Calculations on ZrAuGa in P63mc with PET-OMat-S (machine-learned potential) yield a shear modulus (Hill average) of 57.38 GPa, a Young's modulus (Hill average) of 148.1 GPa, an elastic constant C11 of 211.9 GPa, an elastic constant C12 of 105.6 GPa, an elastic constant C13 of 72.44 GPa and an elastic constant C33 of 156.6 GPa.
With AM05, we obtain for Sc2O2Se in P-3m1 a mean electron effective mass of 0.75 m_e.
Calculations on Y3Sc2Ga2N7 in R-3m (on the lattice of Y3Sc2Al2N7) with HSE06 hybrid DFT yield a calculated band gap of 1.37 eV.
With AFQMC, we obtain for SrO2 in C2/c a cohesive energy of 4.480 eV/atom.
With r2SCAN+D3(BJ), we obtain for NbS2 in R-3m (-1.5% biaxial strain in the (0001) plane) a lattice constant a of 3.320 Å, a lattice constant c of 18.21 Å, a density of 4.500 g/cm³, a mean distance to the nearest neighbour of 2.464 Å, a shortest distance from Nb to its first shell of neighbours of 2.464 Å and a longest distance from Nb to its first shell of neighbours of 2.464 Å. As measured, unstrained NbS2 (phase not stated) has a density of 4.4 g/cm³.
With DFT-LDA, we obtain for Bi4SSeTe4 in Cm (remark: doubtful: it includes the strain energy of another functional's geometry) a formation energy of -0.23 eV/atom.
Calculations on Hf4AlPb in I422 with r2SCAN meta-GGA (remark: doubtful) yield an energy of mixing from Hf2Pb and Hf2Al in the I4/mcm structure of -25.03 meV/atom.
Calculations on hcp Ru in P6_3/mmc (-3% uniaxial strain along [11-20]) with r2SCAN meta-GGA (remark: without LO-TO splitting) yield a highest zone-center phonon frequency of 255 cm-1.
With HISS, we obtain for Nb2Ta4Mo3 in P-3m1 a density of states within about 0.2 eV of the Fermi level of 0.767 states/eV per atom.
Calculations on TaMoRu3Ag3 in P-6m2 (on the lattice of TaMoRu3Pt3) with HSE06 hybrid DFT yield a calculated band gap of 0.00 eV.
Calculations on B2NAs in P-4m2 with GW (G₀W₀@r2SCAN) yield a calculated smallest direct gap of 0.875 eV.
With DFT-LDA, we obtain for In4PSb3 in P3m1 a density of states within about 0.2 eV of the Fermi level of 0.059 states/eV per atom.
Calculations on La2AgZn3 in Cm with r2SCAN meta-GGA yield a phonon-limited resistivity at 300 K of 94.8 μΩ cm.
Calculations on AlN in Fm-3m (-1% biaxial strain in the (111) plane) with HSE06 hybrid DFT yield a calculated band gap of 6.24 eV. In experiments on unstrained AlN (wurtzite, P63mc), the band gap is 6.1 eV (0 K).
With BEEF-vdW, we obtain for BaZn in Cmcm a volume of 36.5 Å³/atom.
Calculations on NiGa2S4 in I-4 with MACE-MPA-0 (machine-learned potential) yield a volume of 20.4 Å³/atom.
Calculations on Mo5RuCuAl in Pmm2 with r2SCAN meta-GGA yield a phonon-limited resistivity at 300 K of 40.6 μΩ cm.
Calculations on B27 TiSi (+1% biaxial strain in the (001) plane) with MGGAC yield a calculated band gap of 0.00 eV. In the lab, unstrained TiSi (Pnma) shows a band gap of 0 eV (metallic, no gap).
With HSE06 hybrid DFT, we obtain for LaPdCuZn in R3m (-1.2% biaxial strain in the (11-20) plane) a density of states within about 0.2 eV of the Fermi level of 0.463 states/eV per atom, a mean Fermi velocity of 6.056 10⁵ m/s, an energy relative to the unstrained cell of 2.306 meV/atom and a mean in-plane stress, positive in tension of -1.534 GPa.
Calculations on SrCdOTe in P6_3mc (on the lattice of SrZnOTe) with vdW-DF2 yield a calculated band gap of 1.14 eV.
With PET-OMat-S+D3(BJ) (machine-learned potential), we obtain for SrSiN2 in I-42d (remark: without LO-TO splitting) a highest zone-center phonon frequency of 921 cm-1.
With r2SCAN+rVV10, we obtain for Si3CGe2 in I-4m2 a volume of 17.0 Å³/atom.
Calculations on Ta5Rh in P4/mmm (+2% biaxial strain in the (001) plane) with r2SCAN meta-GGA yield a lattice constant a of 3.323 Å, a lattice constant c of 9.543 Å, a density of 15.88 g/cm³, a mean distance to the nearest neighbour of 2.829 Å, a shortest distance from Ta to its first shell of neighbours of 2.807 Å and a longest distance from Ta to its first shell of neighbours of 3.323 Å.
Calculations on MgCdTe2 in Pmn2_1 with HSE06 hybrid DFT yield a calculated smallest direct gap of 2.314 eV.